When the reaction OH* + CF3COOH → O2CCF3* + H2O (surface group's replacement) on hydroxylated wurtzite ZnO(0001) with 5.6 bridging OH/nm² (in-plane supercell area 1.08 nm²) is calculated with HSE06-D3(BJ)//r2SCAN+rVV10 (remark: not checked against measurements; the polar slab has an unscreened field; the product isn't quite the equation's), the reaction energy from separated reactants to separated products is -1.25 eV, the reaction energy from separated reactants to adsorbed products, before desorption is -2.22 eV and the desorption energy of the volatile product is 0.97 eV.
We ran RPBE//rev-vdW-DF2 on the reaction CCO* → CO* + C* on Ir(111) precovered with 3.9 CO per nm² (slab cell with a surface area of 1.03 nm²) (remark: not checked against measurements) and found that its reaction energy at infinite separation of the adsorbed species is -0.43 eV.
When the reaction Ru(chd)(CO)3 → RuC9H8O3* (in which its C bonds to the surface's O; Ru(chd)(CO)3 = tricarbonyl(1,3-cyclohexadiene)ruthenium) on hydroxylated monoclinic ZrO2(-111), with 4.5 bridging OH per nm² (1.33 nm² cell) is calculated with r2SCAN+rVV10 (remark: not checked against measurements), the reaction energy with the products still adsorbed, referenced to the separated reactants is -0.57 eV.
When the reaction [C4H9S]* + HfCl4 → Cl* + [C4H9S]HfCl3* at a full inhibitor layer of butanethiol (bound by BuSH → C4H9S* + ½ H2; 5.9 per nm²), less one molecule per cell, on bare molybdenum(110) (in-plane cell area 1.54 nm²) is calculated with rev-vdW-DF2//r2SCAN+rVV10 (remark: not checked against measurements), the reaction energy with the products still adsorbed, referenced to the separated reactants is -0.94 eV.
When the etch step (*Ge)2SiF2 + F2(g) → (*Ge)SiF3 + *GeF (F2 breaking the Si-Ge back bond; once the site has reacted with 1 F2; Ge in place of three of the site's Si neighbours) on (2×1) Si(100) with F on every dimer atom, one each (1.18 nm² slab cell) is calculated with rev-vdW-DF2//r2SCAN+rVV10 (remark: not checked against measurements), the lowest reaction energy found among the sites, separated reactants to product is -6.81 eV.
We ran r2SCAN+rVV10//rev-vdW-DF2 on the surface reaction AlHCl_ads → AlCl_ads + H_ads on NiAl(110), Al/Ni termination (remark: this method puts whole depositions too far uphill) and found that its reaction energy at infinite separation of the adsorbed species is -0.20 eV.
We ran rev-vdW-DF2 on the surface reaction SiClI_ads → SiCl_ads + I_ads on CoSi(100), Co/Si termination (remark: not checked against measurements) and found that its reaction energy at infinite separation of the adsorbed species is 0.07 eV.
When the reaction Ru(PhEt)(Et-chd) → C16H21Ru* + H* (by C-H scission; Ru(PhEt)(Et-chd) = (1-ethyl-1,4-cyclohexadiene)(ethylbenzene)ruthenium) on OH-covered Cu2O(100) (5.6 bridging OH per nm²), a model for native Cu oxide (in-plane cell area 1.43 nm²) is calculated with rev-vdW-DF2//r2SCAN+rVV10 (remark: not checked against measurements), the reaction energy with the products still adsorbed, referenced to the separated reactants is 0.40 eV.
We ran r2SCAN+rVV10 on the etch step F2(g) → F (on a further Si) + F (on its neighbour Si), with the surface's Si-Si and Ge-Si parted (the first reaction of F2 near the Ge-Si back bond of (*Si)2(*SiH)GeH) on Si0.5Ge0.5(100)-(2×1), with one H on each dimer atom (at a site where one Si atom starts bonded to Si at 2.36, Si at 2.36, Si at 2.39, Ge at 2.41 Å, 1.22 nm² cell) (remark: not checked against measurements; one random arrangement of the alloy) and found that its reaction energy referenced to the separated reactants is -5.34 eV.
When the conversion of CH* + O* to OH* + C* on the Cu(111) slab is calculated with rev-vdW-DF2 (remark: not checked against measurements), the reaction energy at infinite separation of the adsorbed species is 0.68 eV.
When the CNH* ⟶ CN* + H* dissociation on the mixed Ru/Si-terminated (110) facet of RuSi (CsCl type) is calculated with optB88-vdW//rev-vdW-DF2 (remark: not checked against measurements), the reaction energy at infinite separation of the adsorbed species is 0.45 eV.
When the reaction CH2CHCCH* → CHCHCCH* + H* on Ni/Si-terminated NiSi(010) (axes b < a < c) is calculated with optB88-vdW//rev-vdW-DF2 (remark: not checked against measurements), the reaction energy at infinite separation of the adsorbed species is 0.04 eV.
When CHC(ads) → CH(ads) + C(ads) on Al-terminated Al3Ti(110) is calculated with r2SCAN+rVV10//rev-vdW-DF2 (remark: not checked against measurements), the reaction energy at infinite separation of the adsorbed species is 0.35 eV.
We ran RPBE//rev-vdW-DF2 on the reaction SiCl2CH3* → CH3* + SiCl2* on Ni(111) (remark: not checked against measurements) and found that its reaction energy at infinite separation of the adsorbed species is 0.25 eV.
We ran optB88-vdW//r2SCAN+rVV10 on the reaction [C6H6N]* + HfCl4 → Cl* + [C6H6N]HfCl3 at a full inhibitor layer of aniline (bound by aniline + OH* → C6H6N* + H2O; 4.5 per nm²) on amorphous Al2O3 with 7.2 OH per nm² (1.11 nm² cell) (remark: not checked against measurements; one patch of a glass that a learned potential made; the slab has a lower form) and found that its reaction energy from the separated reactants to the separated products is 0.79 eV.
We ran ωB97M-V//r2SCAN+rVV10 on the reaction [C4H9O3P]H* + Hf(NMe2)4 → [C4H9O3P]Hf(NMe2)3* + HNMe2 (Hf(NMe2)4 = tetrakis(dimethylamido)hafnium) at a full inhibitor layer of butylphosphonic acid (bound by BuPO3H2 + OH* → PC4H10O3* + H2O; 0.7 per nm²) on methylated amorphous SiO2 with 2.8 × 10¹⁴ Si-CH3/cm² and 1.4 × 10¹⁴ OH/cm² (SiOCH model) (in-plane cell area 1.45 nm²) (remark: not checked against measurements; one patch of a glass that a learned potential made; the slab may have a lower form) and found that its reaction energy with the products still adsorbed, referenced to the separated reactants is -2.73 eV and its reaction energy from the separated reactants to the separated products is -1.82 eV.
We ran RPBE//rev-vdW-DF2 on the surface reaction N(CH3)2_ads → CH3NCH2_ads + H_ads on Al3Sc(111), Al/Sc termination (remark: not checked against measurements) and found that its reaction energy at infinite separation of the adsorbed species is -0.24 eV.
When splitting of chemisorbed SiCl2I2 into adsorbed SiClI2 and a chlorine adatom on Si-terminated C54-type TiSi2(111) is calculated with r2SCAN+rVV10//rev-vdW-DF2 (remark: not checked against measurements), the reaction energy at infinite separation of the adsorbed species is -0.82 eV.
When the reaction RuCp2 → Ru(C5H5)* + C5H5* (dissociative adsorption) on TiN(100) clean surface (in-plane supercell area 1.16 nm²) is calculated with r2SCAN+rVV10 (remark: not checked against measurements), the energy of reaction, from isolated reactants to product is -0.25 eV and the energy of the product at the best site found, relative to the separated reactants is -1.84 eV.
We ran optB88-vdW//r2SCAN+rVV10 on the reaction SiMe3Cl → SiMe3* + Cl* (SiMe3Cl = chlorotrimethylsilane) on bare ruthenium(0001) (in-plane cell area 1.01 nm²) (remark: not checked against measurements) and found that its energy of the adsorbed products relative to the separated reactants, with surface annealing is -1.73 eV.
When the conversion of Al(CH3CH(CH2)CH3)2 and TaBr5 into Al(CH3CH(CH2)CH3)2Br and TaBr4 (all adsorbed) on the aluminum-terminated (110) face of Al3Ta is calculated with r2SCAN+rVV10//rev-vdW-DF2 (remark: this method puts whole depositions too far uphill), the reaction energy at infinite separation of the adsorbed species is -1.37 eV.
We ran r2SCAN+rVV10//rev-vdW-DF2 on the breakup of surface-bound CHNH2 into an adsorbed CHNH fragment and one hydrogen adatom on the scandium/silicon-terminated (010) face of ScSi (c the shortest axis, b the longest) (remark: not checked against measurements) and found that its reaction energy at infinite separation of the adsorbed species is -0.80 eV.
When the reaction O-H* + (O)2Hf(NMe2)2* → (O)3Hf(NMe2)* + HNMe2 (later ligand exchange; following O-H* + Hf(NMe2)4 → O-Hf(NMe2)3* + HNMe2 and then O-H* + O-Hf(NMe2)3* → (O)2Hf(NMe2)2* + HNMe2; the grafted Hf is bonded to four O of the surface) on monoclinic HfO2(-111) ALD starting surface with 2.3 terminal hydroxyls and 2.3 bridging hydroxyls (OH) per nm² (in-plane supercell area 1.31 nm²) is calculated with ωB97M-V//r2SCAN+rVV10 (remark: not checked against measurements; the initial surface has a lower form), the reaction energy to the separated products at the best site found is 0.96 eV.
We ran rev-vdW-DF2 on the reaction cyclo[CCCHCHCHCH]* → CHCHCHCCCH* on Si-terminated hexagonal MoSi2(10-11) (remark: not checked against measurements) and found that its reaction energy at infinite separation of the adsorbed species is 0.73 eV.